{"compound": "Ga4Sn", "space_group": "R-3m", "method": "r²SCAN+rVV10, from the Fermi surface", "mean plasma energy ħω_p [eV]": 10.32}
{"compound": "Cr₂TiV₂O₁₀", "space_group": "P2₁/m", "method": "r²SCAN+U", "volume [Å3/atom]": 11}
{"compound": "AlBS₃", "space_group": "Cmc2₁", "method": "r2SCAN", "computed smallest direct gap [eV]": 2.53}
{"compound": "RbAuH₃", "space_group": "I4/mmm", "method": "r2SCAN", "r2SCAN-calculated ε_inf": 5.08}
{"compound": "CsGeBi", "space_group": "C222₁", "method": "r²SCANh", "computed band gap [eV]": 2.2}
{"compound": "Cs₆CdTl₆Pb₆", "space_group": "R-3", "method": "r2SCAN", "density ρ [g/cm³]": 6.92, "energy relative to competing phases [meV/atom]": 21, "cohesive energy E_c [eV/atom]": 2.06}
{"compound": "Co3Pt4O8Cl6", "space_group": "P-3", "method": "r²SCAN+U+rVV10", "remark": "the magnetic order is undecided", "magnetization M [Bohr magnetons per atom]": 0.4}
{"compound": "LiTaSF₄", "space_group": "P4/nmm", "method": "r²SCANh", "magnetization M [Bohr magnetons per atom]": 0.0}